DFT (r2SCAN) predicts that AuGaTe2 (I-42d, tetragonal) has a cell length a of 6.268 angstrom and a c of 12.25 angstrom.
DFT-PBEsol predicts that the (110) surface of zircon-type ScVO4 (I41/amd) (12.0 Å film) has an ionization potential of 7.8 eV.
DFT (r2SCAN) gives AgCu3Ni2Sn2 (R-3m, rhombohedral) an electronic DOS in a window of about ±0.2 eV centered on the Fermi energy of 0.346 states/eV per atom.
DFT (r2SCAN) predicts that the (010) surface of FePtCu (Imm2) (9.1 Å film) has an electronic DOS in a window of about ±0.2 eV centered on the Fermi energy of 0.566 states/eV per atom, a near-EF spin polarization of -48.09 % and a largest atomic spin magnetic moment of 3.318 μ_B.